Calculations on RbBaI3 [Pnma, No. 62] (temperature: 250) with Boltzmann equation in PET-MAD, on a structure that the potential relaxed and DFT didn't yield a Tr(κ_L)/3 at 250 K (BTE, ML interatomic potential) of 0.38 W/m·K, a lattice contribution to the thermal conductivity at 250 K, maximum over all directions (Boltzmann transport, machine-learnt potential) of 0.52 W/m·K, a lowest principal lattice thermal conductivity (LTC) at 250 K from a phonon BTE calculation with a machine learning potential (MLP) of 0.22 W/m·K, a ratio of κ_L along the most conductive direction to that along the least conductive at 250 K (Boltzmann transport, ML interatomic potential) of 2.40, a MLIP-BTE average κ_lat at 250 K with no isotope scattering of 0.38 W/m·K and a phonon ⟨Γ/ω⟩ at 250 K (MLIP, BTE) of 4.3 %.